Q: What does r2SCANh give for wurtzite ZnO (space group P63mc) (+3.6% shear strain between [1-100] and [11-20])?
A: The computed Eg^dir is 2.070 eV.
Measurements on unstrained ZnO (wurtzite, P63mc) find a band gap of 3.4 eV (300 K).

Task: estimate the HSE06 hybrid DFT result for CdHg2ZnTe2S2 (space group Cm).
Answer: computed band gap 0.69 eV